Calculated properties

Within a mean-field microkinetic model on optB88-vdW//rev-vdW-DF2 (worse than guessing on published processes), the thermal ALD sequence ScI$_3$ → Si$_2$Cl$_6$ → H$_2$ for ScSi on ScSi(010) with mixed Sc/Si termination, axes c < a < b (doses: 10 Pa for 2 s then 100 Pa for 10 s then 100 Pa for 10 s, with 5 s purges) (remark: this model missed its lab check; the model has no silicide that is richer in Si; some by-products' volatility is assumed; no growth of ScSi; that may be false, as this functional puts deposition too far uphill) is found to have a net number of Sc atoms deposited per unit area per cycle at 400 °C of 0.00 atoms/nm².